Simulation summary

HISS run on ordered Mg0.2Cd0.8Se in I-4, no. 82, (100) facet, film thickness 14.4 Å finished: calculated band gap = 1.79 eV
HSE06 run on TiWZr2Te8 in C2/m, no. 12, 2D sheet, layer count 1 finished: calculated band gap = 0.00 eV